Calculated properties

1. water-solvated [Zn(H2PO4)2(H2O)3] complex, trigonal bipyramidal, singlet, ligand bound by 2 phosphoryl O, protonated at phosphoryl O ×4; ligand, in any protonation state: phosphate: ωB97M-V/SMD//B3LYP-D4 with no outer waters Wiberg bond order from Zn to the ligand's phosphoryl O 0.16, lowest Wiberg bond order from Zn to water 0.11, highest Wiberg bond order from Zn to water 0.13